Calculated properties

Crystal	Space group	System	Functional	Remark	Result
Ca3AuIn3Ge2	#189	-	vdW-DF2	-	density of states within about 0.2 eV of the Fermi energy 0.223 states/eV per atom
La2Pd2SiAs	#187	(11-20) facet, 10.7 Å thick layer	vdW-DF-cx	-	density of states within about 0.2 eV of the Fermi energy 0.653 states/eV per atom
SrNi2Si2N	#139	(1 0 0) facet, 5.7 Å thick layer	vdW-DF2	-	density of states within about 0.2 eV of the Fermi energy 0.454 states/eV per atom
full-Heusler MnRu2Sn	-	(1 1 0) facet, 6.5 Å thick layer	DFT (PBEsol)	not the ground state	density of states within about 0.2 eV of the Fermi energy 0.986 states/eV per atom; largest local spin magnetic moment μ_spin 3.450 μB
Sc3Ru2Al	#123	(1 0 1) facet, 12.3 Å thick layer	HSE06 hybrid DFT	-	density of states within about 0.2 eV of the Fermi energy 0.486 states/eV per atom
ScTiGe4	#38	(0 1 0) facet, 7.5 Å thick layer	DFT (PBEsol)	-	density of states within about 0.2 eV of the Fermi energy 0.697 states/eV per atom
HfTiSi	P4/nmm	(100) surface, 11.2 Å film	HSE06 hybrid DFT	-	density of states within about 0.2 eV of the Fermi energy 0.787 states/eV per atom
Ba2TaAs3	#63	(1 0 0) facet, 6.4 Å thick layer	HSE06 hybrid DFT	doubtful	density of states within about 0.2 eV of the Fermi energy 0.351 states/eV per atom
Co2AgAl	#187	(11-20) facet, 8.0 Å thick layer	HSE06 hybrid DFT	doubtful: the run may have ended in a false, metastable or unconverged electronic or spin state	density of states within about 0.2 eV of the Fermi energy 0.184 states/eV per atom; spin polarization around the Fermi energy 71.10 %; largest local spin magnetic moment μ_spin 2.045 μB
YScAgCu	#99	(1 1 0) facet, 11.9 Å thick layer	HSEsol	-	density of states within about 0.2 eV of the Fermi energy 0.594 states/eV per atom
Pd2AuBi4	R-3m	-	r²SCAN+SOC	-	density of states within about 0.2 eV of the Fermi energy 0.380 states/eV per atom
ScNi2Ga	#225	-	DFT-LDA	-	density of states within about 0.2 eV of the Fermi energy 0.600 states/eV per atom; Fermi velocity averaged over the Fermi surface 4.786 10⁵ m/s
SnCoGe	#216	(1 1 0) facet, 10.4 Å thick layer	DFT-LDA	doubtful: the k-mesh, or the interpolation on it, may be too coarse	density of states within about 0.2 eV of the Fermi energy 0.725 states/eV per atom
Nb5IrRh4	#123	(1 0 1) facet, 11.2 Å thick layer	HISS	-	density of states within about 0.2 eV of the Fermi energy 0.536 states/eV per atom
SrAuAs	#109	-	HSE03	-	density of states within about 0.2 eV of the Fermi energy 0.146 states/eV per atom
LaSc2Ni	#123	(1 1 0) facet, 11.4 Å thick layer	HSE06 hybrid DFT	-	density of states within about 0.2 eV of the Fermi energy 0.971 states/eV per atom
GdPdSb	-	(10-10) slab, ~8 Å thick, outermost Pd replaced by Au	HSE03	-	density of states within about 0.2 eV of the Fermi energy 0.209 states/eV per atom; spin polarization around the Fermi energy 3.57 %; largest local spin magnetic moment μ_spin 7.179 μB
NiCu4	I4/m	(110) surface, 4.0 Å film	DFT (PBEsol)	doubtful	density of states within about 0.2 eV of the Fermi energy 0.604 states/eV per atom
HfMnIr2	#225	-	PBEsol+SOC	-	density of states within about 0.2 eV of the Fermi energy 0.263 states/eV per atom; largest local spin magnetic moment μ_spin 3.810 μB; max. abs. orbital moment on a single atom 0.055 μB
LaIr	#194	(10-10) facet, 3.8 Å thick layer	TM	-	density of states within about 0.2 eV of the Fermi energy 0.846 states/eV per atom
HfWSi	Pnma	(100) surface, 10.3 Å film	DFT (PBEsol)	-	density of states within about 0.2 eV of the Fermi energy 0.622 states/eV per atom
MgTaPt2	P4/mmm	(110) surface, 8.1 Å film	HSE06 hybrid DFT	-	density of states within about 0.2 eV of the Fermi energy 0.468 states/eV per atom
NbAuAl	#107	-	r²SCAN+SOC	-	density of states within about 0.2 eV of the Fermi energy 0.545 states/eV per atom; Fermi velocity averaged over the Fermi surface 3.872 10⁵ m/s
SrScP	#129	(1 0 0) facet, 16.6 Å thick layer	r²SCAN+SOC	-	density of states within about 0.2 eV of the Fermi energy 0.755 states/eV per atom